Computed values

compound & symmetry & system & method & average outward displacement of the defect's nearest neighbors [Å] & largest host-atom relaxation distance [Å] \\
\hline
ZrPtSi & Pnma & neutral Si vacancy, 24-atom cell & DFT (PBE) & -0.054 & 0.135 \\